Calculated properties

[vdW-DF-C09] Ag2CuInY4 in R-3m, rhombohedral, in the unit cell of La4CuAg2In: near-Fermi-level density of states (DOS, window half-width ≈ 0.2 eV) = 0.898 states/eV per atom
[HSE06] Cu2Au3Ge in Cmmm (remark: doubtful: it relaxed to a cell whose proportions differ from the given one's by over 8%): formation energy from the elements = 0.0 eV atom⁻¹